Simulation summary

Calculations on a (0001)-oriented Al₅Ga₂₇Cd₇AgN₃₂ surface [P3m1, #156] with DFT (r2SCAN) yield a surface energy of 0.46 J/m^2.
With r2SCANh, we obtain for ZnBeP₄ [P2₁2₁2₁, #19] an optical dielectric constant of 8.26, a minimum optical phonon frequency at q = 0 of 67 1/cm and a maximum phonon frequency ω_max at Γ (with NAC) of 600 1/cm.
With DFT (r2SCAN), we obtain for TiAlN₂ [R3̄m, #166] a bulk elastic modulus of 281 GPa.
Calculations on Cu₄GeO₄ [P4₂/nmc, #137] with r2SCAN+U yield a bulk elastic modulus of 50 GPa.
Calculations on GeSe [Pbam, #55] with optB86b-vdW yield a net magnetization of 0.00 μ_B/atom.
Calculations on a (201)-oriented ullmannite-type IrSbSe surface with DFT (r2SCAN) yield a surface energy of 1.43 J/m^2.
Calculations on NiZn₇O₈ [R3m, #160] with r2SCAN+U yield an enthalpy of formation of -1.60 eV atom⁻¹.
With DFT (r2SCAN), we obtain for a (213̄1)-oriented Ni₃CoGdCa surface [R3m, #160] a surface energy of 1.36 J/m^2.
With r2SCAN+rVV10, we obtain for a (111)-oriented Cu₄MgLi₇Ge₃Si surface [P4̄3m, #215] (another cut) a surface energy of 1.10 J/m^2.
With DFT (r2SCAN), we obtain for SnHfO₄ [Cmmm, #65] a mean sound velocity (Debye average) of 3.89 km/s, a maximum sound velocity over all directions of 7.54 km/s, a min. single-crystal sound speed (all directions) of 2.25 km/s, an acoustic impedance Z (polycrystal) of 53.6 MRayl and a Cahill's glass limit of the phonon thermal conductivity at 300 K of 1.18 W/mK.
With r2SCAN+rVV10, we obtain for BiLuCl₆ [R3̄, #148] an enthalpy of formation of -1.90 eV atom⁻¹.
Calculations on ZrMgSb [P4/nmm, #129] with DFT (r2SCAN) yield a D_calc of 5.65 g/cm3, an energy above the convex hull of competing phases of -39 meV/atom, an E_coh of 3.94 eV atom⁻¹ and a density of states at the Fermi level of 0.23 per eV per atom.
Calculations on La4Ti3O12 [R32] with r2SCANh yield an enthalpy of formation of -3.68 eV atom⁻¹.
Calculations on Ti3Sn [Cmcm] with DFT (r2SCAN) yield an average volume per atom of 18.0 Å³/atom.
Calculations on Al₃AgCs₂Te₆ [C2/c, #15] with DFT (r2SCAN) yield an enthalpy of formation of -0.83 eV atom⁻¹.
With r2SCAN+rVV10, we obtain for YAsO3 [P21/c] an enthalpy of formation of -2.65 eV atom⁻¹.
Calculations on a (43̄1̄1)-oriented IrFe₃LaSb₁₂ surface [R3̄, #148] (no spin) with DFT (r2SCAN) yield a surface energy of 1.14 J/m^2.
With DFT (r2SCAN), we obtain for the (114) surface of ZnAl2Te4 [I-42m] a surface energy of 0.41 J/m^2.
Calculations on ZnCu₂SiTe₃S [Cm, #8] with r2SCAN with independent particles and HSE06's gap, where absorption reaches 1 per μm (remark: by direct transitions alone, 0.30 eV above the indirect gap) yield a photon energy at which the absorption coefficient reaches 1 μm⁻¹ of 1.50 eV.
Calculations on GeS [Cmcm, #63] with r2SCAN+rVV10 yield a calculated bandgap of 0.00 eV. In experiments on GeS (B16, Pnma), the band gap is 1.77 eV.
Calculations on Fe₅B₆ [Cmmm, #65] with DFT-PBEsol yield an average transport spin polarization P (phonon scattering only) of 38 %, a max. current spin polarization P_max over all directions (e–ph scattering only) of 53 %, an abs(mean current spin polarization), e–ph scattering only of 38 % and a minimum eigenvalue of the electron-phonon resistivity tensor ρe-ph at 300 K of 34.21 micro-ohm cm.
With phonons alone in PBEsol, with the spins held in order, at 300 K, we obtain for MnNi7 [Fm-3m] an electron-phonon resistivity ρe-ph at T = 300 K of 3.59 micro-ohm cm and a phonon-limited electron MFP at 300 K of 39.4 nm.
Calculations on orthorhombic SnS [Pnma, #62] with r2SCAN+rVV10 yield a D_calc of 5.10 g/cm3, an energy above the convex hull of competing phases of -87 meV/atom and an E_coh of 3.79 eV atom⁻¹. Experiment gives it a density of 5.22 g/cm³ (orthorhombic, 298 K) and a cohesive energy of 682 kJ/mol (heats of formation).
With r2SCAN+rVV10, we obtain for NaIn5Te8 [I-4m2] an average volume per atom of 36.2 Å³/atom.